When In-doped wurtzite GaN with In on 33.3% of cation sites ((0001) film at -2% biaxial strain, one quasi-random Ga32In16N48 cell) is calculated with DFT-LDA (remark: not checked against measurements), the ε11^S (static, ⊥ c) is 10.49 and the clamped static relative permittivity along the c axis is 11.80.
We ran ωB97X-D3(BJ) on the reactant complex of the gas-phase oxidative addition Rh(acac)(CO) + CH3OH → RhH(CH3O)(acac)(CO) (singlet; acac: acetylacetonate) and found that its entropy change from the isolated reactants at 298 K and 1 bar is -163.3 J/(mol K) and its Hirshfeld partial charge summed over the first reactant's atoms is -0.18 e.
We ran HSE06 hybrid DFT on layer-ordered wurtzite AlN with Sc on 50% of cation sites, all in every second (0001) cation layer (stress-free, Al24Sc24N48 cell) and found that its piezoelectrically stiffened longitudinal sound velocity along the c axis is 8.37 km/s.
When N(O)-N(O) in β-Ga2O3 (charge +1, spin 1/2, on the O site with 3 Ga at a mean 1.87 Å and the O site with 3 Ga at a mean 1.87 Å, about C2h symmetry, nucleus: Ga with 3 O at 1.82 to 1.87 Å and 1 N at 1.97 Å, 1.97 Å from the atom with the most spin, mean of 4 alike) is calculated with r2SCAN on HSE06 geometries (remark: this charge is never the stable one), the ⁶⁹Ga quadrupole coupling constant is 25.1 MHz and the ∫(ρ↑ − ρ↓) dV over the atom's Voronoi cell is 0.008 electrons.
We ran rev-vdW-DF2 on RuO2 adsorbed on Al-terminated RuAl(100) and found that its nearest surface Al distance from adsorbate Ru is 2.59 angstrom, its shortest Ru_ads–Ru_surf distance is 2.85 angstrom, its nearest surface Al distance from adsorbate O is 1.78 angstrom and its r(Ru–O) within the adsorbate is 1.89 angstrom.
We ran r2SCAN with spin–orbit coupling on orthorhombic Pt5Ga3 [Cmmm] (r2SCAN structure, axes c < a < b) (remark: the lattice has imaginary phonons at 295 K in one or more functionals) and found that its Fermi velocity averaged over the Fermi surface is 6.48 ×10⁵ m/s.
When the band of the symmetric Si-N stretch of N bonded to two C and Si (one mode per cell) at the reacting site after the step O-H* + SiMe2(NMe2)2 → O-SiMe(NMe2)2* + CH4 on α-cristobalite SiO2(101) with 4.9 single silanols per nm² (1.6 nm² cell) is calculated with r2SCAN+rVV10 (remark: the product may have lower forms), the ⟨d⟩ of the stretching bonds is 1.737 angstrom and the Cartesian interatomic force constant along the bond is 18.7 eV/Å².
When a Cl atom (in Cl3Hf; bonded to Hf) of the adsorbed product of the step HfCl4 → HfCl3* + Cl* on bare monoclinic-phase HfO2 (-111) substrate (coverage 0.76 per nm²) is calculated with r2SCAN ΔSCF on r2SCAN+rVV10 geometries (remark: its lab check passed, but had no case like this; the product may have lower forms), the binding energy Eb of the chlorine 2p3/2 level with respect to the vacuum level of the surface without adsorbates (calibrated to one measured line) is 204.36 eV.